| crystal | space group | system | method | remark | result |
|---|---|---|---|---|---|
| Zr<sub>4</sub>P<sub>3</sub>S | R-3m, no. 166 | - | LDA | - | near-Fermi-level density of states (DOS, window half-width ≈ 0.4 eV) 0.460 states/eV per atom |
| LaMn2Al2C | P4/mmm | neutral C-on-Al antisite, 24-atom cell | HISS | - | near-Fermi-level density of states (DOS, window half-width ≈ 0.4 eV) 0.245 states/eV per atom; spin polarization ratio near the Fermi energy 12.46 %; net spin magnetisation per cell 21.52 Bohr magnetons; largest single-site spin moment (m<sub>max</sub>) 3.138 Bohr magnetons |
| Ti<sub>2</sub>Ni | Fd-3m, no. 227 | Ge<sub>Ni</sub> center, 1 of 8 replaced | r2SCAN | - | near-Fermi-level density of states (DOS, window half-width ≈ 0.4 eV) 1.159 states/eV per atom |
| Fe3C-type Pt<sub>3</sub>Si | - | Ge<sub>Si</sub> center, 1 of 8 replaced | r2SCAN+rVV10+SOC | - | near-Fermi-level density of states (DOS, window half-width ≈ 0.4 eV) 0.299 states/eV per atom |
| SrRu<sub>2</sub>SiP | I4mm, no. 107 | - | HSEsol | - | near-Fermi-level density of states (DOS, window half-width ≈ 0.4 eV) 0.327 states/eV per atom |
| InGaS<sub>2</sub> | I4/mcm, no. 140 | Hg<sub>Ga</sub> center, 1 of 8 replaced | AM05 | - | near-Fermi-level density of states (DOS, window half-width ≈ 0.4 eV) 0.204 states/eV per atom |
| Sr<sub>2</sub>FeAlO<sub>6</sub> | P4/mmm, no. 123 | - | r2SCAN+rVV10 | doubtful | near-Fermi-level density of states (DOS, window half-width ≈ 0.4 eV) 0.274 states/eV per atom; spin polarization ratio near the Fermi energy -34.33 % |
| Ta<sub>4</sub>AlC<sub>3</sub> MAX phase | - | O<sub>C</sub> center (site 2 of 2), 4.17% O doping | SOGGA11 | - | near-Fermi-level density of states (DOS, window half-width ≈ 0.4 eV) 0.350 states/eV per atom |